Calculated properties

r2SCAN+rVV10 predicts that HfCl4 adsorbed on aminated monoclinic HfO$_2$(001) with 3.8 × 10¹⁴ cm⁻² bridging NH$_2$ and 3.8 × 10¹⁴ cm⁻² bridging OH (lateral cell area: 1.06 nm²) (remark: the slab has a lower form) has a dipole moment change per cell upon adsorption (positive end outward = positive) of -0.89 e Å, a vibrational zero-point term in the adsorption energy of 0.03 eV and an adsorption entropy from harmonic vibrational frequencies at 250 °C and 1 bar of -182 J/(mol K).
r2SCAN+rVV10 gives H2 adsorbed on a full inhibitor layer of isopropanol (bound by iPrOH → C3H7O* + ½ H2; 3.8 per nm²) on clean Ru(0001) (lateral cell area: 1.57 nm²) (remark: the adsorbed molecule has a nearly broken bond) a dipole moment change per cell upon adsorption (positive end outward = positive) of 0.02 e Å, a ΔΦ of -0.04 eV, a vibrational zero-point term in the adsorption energy of 0.07 eV and an adsorption entropy from harmonic vibrational frequencies at 250 °C and 1 bar of -111 J/(mol K).
r2SCAN+rVV10 predicts that tris(acetylacetonato)iridium adsorbed on TiN(100) (clean surface) (lateral cell area: 1.78 nm²) (remark: the adsorbed molecule has a nearly broken bond) has a dipole moment change per cell upon adsorption (positive end outward = positive) of 0.23 e Å, a ΔΦ of -0.26 eV, a vibrational zero-point term in the adsorption energy of -0.10 eV and an adsorption entropy from harmonic vibrational frequencies at 250 °C and 1 bar of -271 J/(mol K).
r2SCAN+rVV10 predicts that tricarbonyl(trimethylenemethane)ruthenium adsorbed on Al$_2$O$_3$ (amorphous, bare surface) (lateral cell area: 1.11 nm²) (remark: one patch of a glass that a learned potential made; the adsorbed molecule has a nearly broken bond) has a dipole moment change per cell upon adsorption (positive end outward = positive) of 0.53 e Å, a vibrational zero-point term in the adsorption energy of 0.01 eV and an adsorption entropy from harmonic vibrational frequencies at 250 °C and 1 bar of -195 J/(mol K).
r2SCAN+rVV10 predicts that tricarbonyl(trimethylenemethane)ruthenium adsorbed on Co(0001) at full monolayer H* coverage on fcc sites (lateral cell area: 0.84 nm²) has a dipole moment change per cell upon adsorption (positive end outward = positive) of 0.09 e Å, a ΔΦ of -0.19 eV, a vibrational zero-point term in the adsorption energy of 0.00 eV and an adsorption entropy from harmonic vibrational frequencies at 250 °C and 1 bar of -169 J/(mol K).
r2SCAN+rVV10 predicts that H2 adsorbed on amorphous Si3N4 with 4.3 NH2 and 4.3 NH per nm², carrying the product of N-H* + Ru(EtCp)(NC4H4) → N-Ru(EtCp)* + pyrrole (lateral cell area: 1.16 nm²) (remark: one patch of a glass that a learned potential made; the precursor's own reaction is doubtful; the slab has a lower form) has a dipole moment change per cell upon adsorption (positive end outward = positive) of 0.00 e Å, a vibrational zero-point term in the adsorption energy of 0.06 eV and an adsorption entropy from harmonic vibrational frequencies at 250 °C and 1 bar of -75 J/(mol K).
r2SCAN+rVV10 gives H2 adsorbed on Si(100)-(2×1), with one H on each dimer atom, carrying the product of Si-H* + Ru(tmm)(CO)3 → Si-Ru(CO)3(tmm·H)* (lateral cell area: 1.18 nm²) (remark: the precursor's own reaction is doubtful) a dipole moment change per cell upon adsorption (positive end outward = positive) of 0.00 e Å, a vibrational zero-point term in the adsorption energy of 0.03 eV and an adsorption entropy from harmonic vibrational frequencies at 250 °C and 1 bar of -54 J/(mol K).
r2SCAN+rVV10 predicts that MoCl5 adsorbed on α-cristobalite SiO2(101) with 4.9 Cl per nm² (1.63 nm² cell) has a dipole moment change per cell upon adsorption (positive end outward = positive) of 0.19 e Å, a vibrational zero-point term in the adsorption energy of 0.02 eV and an adsorption entropy from harmonic vibrational frequencies at 250 °C and 1 bar of -172 J/(mol K).